First-principles data

crystal  symmetry  functional  static relative permittivity
BeCuAgSiS4  #82  r²SCAN  8.5